Formula & Space group & System & Theory & Remark & Result \\
\hline
NbNiAl (331) & F-43m & without spin polarization & r²SCAN & may be polar & E_surf 2.52 J m⁻² \\
SrCo7Si3 & P4/nmm & - & r²SCAN & the magnetic order is undecided & total magnetic moment per atom 0.00 Bohr magnetons per atom \\
NaSi2P3 & C2/c & - & r²SCAN & - & mass per unit volume 2.30 g cm⁻³; decomposition energy ΔE_d (compound minus competing phases) -47 meV atom⁻¹; cohesive energy 3.80 eV/atom \\
Ca9Y2O12 & C2/m & - & HSE & without LO-TO splitting & highest optical phonon frequency at Γ 565 cm⁻¹ \\
Bi2OTeS & P4/nmm & - & HSE & - & calculated energy band gap 0.48 eV \\
LiMgInTe3 & Cc & - & r2SCAN's harmonic phonons, and in part a learned potential's expansion of a structure that it relaxed and DFT didn't & - & zero-point renormalisation (ZPR) of the bandgap using r2SCAN phonons -111 meV; ΔE_g(300 K) vs. the clamped-nuclei gap (r²SCAN phonons) -307 meV; dE_g/dT near 300 K (r2SCAN phonons) -0.853 meV/K \\
NiAlCrO4 & Imma & - & r2SCAN+U & - & largest local moment 2.44 Bohr magnetons; μ_0M_s 0.17 T; energy by which FM order is favored over the best competing order -45.5 meV per magnetic atom \\
Sr2(AsO4)Cl & Cmce & - & r²SCAN & - & atomic volume 17.8 Å3/atom \\
NaAlSe2 & Pna21 & - & HSE & - & calculated minimum direct band gap 3.82 eV; calculated electronic band gap E_g with SOC included 3.70 eV \\
K2Nb3S6 & P63/mcm & - & r²SCAN & - & formation energy -1.45 eV/atom \\
Nb3W2SiB2 & Fmm2 & dilute solid solution of copper & r²SCAN & - & solution energy of Cu relative to its pure element 0.72 eV; copper solution energy E_sol at saturation 0.75 eV; misfit volume of Cu 0.1 Å^3; solution enthalpy difference (at saturation minus from the element) 0.03 eV \\
Hf3BO & Pnma & - & r²SCAN & - & incompressibility 189 GPa \\
rhombohedral perovskite LaCuO3 (11-20) & - & - & r²SCAN & - & E_surf 1.20 J m⁻² \\
Sm3Ru2Ge4 & C2/m & - & r²SCAN & - & mass per unit volume 8.45 g cm⁻³; decomposition energy ΔE_d (compound minus competing phases) 19 meV atom⁻¹; DOS at E_F 0.43 per eV per atom \\
TiRu3 & Pm-3m & - & r²SCAN & - & incompressibility 268 GPa \\
Sr2La4Al6O16(O2) & Pm & - & r²SCAN & - & formation energy -3.35 eV/atom \\